We ran DFT-HSE06 on ZnBeSe2 (I-42d, tetragonal) and found that its theoretical least direct gap is 3.58 eV and its theoretical band gap with spin-orbit coupling is 3.44 eV.
When CsZr2Sb3O12 (R-3c) is calculated with DFT-r2SCAN, the density is 4.36 g/cm³, the energy above competing phases is 167 meV/atom and the cohesive energy is 5.14 eV/atom.
We ran RPBE on Y2NiGa (P21/m, monoclinic) (compare: elements) and found that its band gap in RPBE is 0.00 eV.
When Y4C7 (P21/c, monoclinic) is calculated with DFT-r2SCAN, the formation energy is -0.45 eV per atom.